{"compound": "Cu3 S4 Sb1", "space_group": "I-43m", "system": "lattice fixed to that of Na3SbS4", "method": "rSCAN", "remark": "doubtful: the gap is so narrow that the bands may be inverted", "hole effective mass (harmonic mean over directions) [m0]": 4.659}